Calculated properties

| Formula | Symmetry | Case | Theory | Remark | Result | measured |
|---|---|---|---|---|---|---|
| B2 PdAl | - | +0.5% equibiaxial strain in (110) | PBEsol | without LO-TO splitting | highest zone-center phonon 241 cm⁻¹ | - |
| Pt | Fm-3m | - | LDA | - | density of states within about 0.2 eV of the Fermi level 1.752 states/eV per atom; mean Fermi velocity 4.416 10⁵ m/s; shear modulus (Hill average) 69.95 GPa; Young's modulus (Hill average) 195.2 GPa; elastic constant C11 374.8 GPa; elastic constant C12 279.1 GPa | shear modulus = 60.9 GPa (annealed), Young's modulus = 169 GPa (fcc, 293 K, dynamic), C11 = 346.7 GPa (single crystal, 300 K), C12 = 251 GPa (cubic, single crystal, 298 K) |
| 1T-NiTe$_2$ | - | +2% equibiaxial strain in (0001) | LDA | without LO-TO splitting | highest zone-center phonon 216 cm⁻¹ | - |
| LiNbO3 | Pm-3m | - | LDA | - | lowest optical phonon at the zone centre (negative if imaginary) -234.6 cm⁻¹ | - |